DFT results

PBE predicts that ordered Mg2Si0.5Ge0.5 (R-3m) (remark: without LO-TO splitting) has a highest zone-center phonon of 279 cm⁻¹.

WC predicts that a 2D form of MoS2 (remark: without LO-TO splitting) has a highest zone-center phonon of 470 cm⁻¹.